Calculated properties

ordered Pd3In0.5Ga0.5 (P4/mmm, tetragonal) by DFT (r2SCAN) → interband ε2 (3 eV) 12, interband ε2 (5 eV) 5.5